First-principles data

Compound & Case & Functional & Shortest Si-O distance to the leaving ligand in the reactant [Å] & r$_{max}$(Si–O), leaving ligand, reactant [Å] & Wiberg-Mayer bond order to the leaving group (total) & Relaxed stretching force constant of the bond being broken [N/m] & sum of Bader atomic charges over the leaving ligand in the reactant [e] & D$_{e}$ (frozen fragment geometries) [kJ mol⁻¹] \\
\hline
gas-phase reaction SiMe3(hfac) → SiMe3 + hfac & hfac: hexafluoroacetylacetonato & PBE0-D3(BJ) & 1.706 & 3.239 & 0.64 & 310 & -0.88 & 480 \\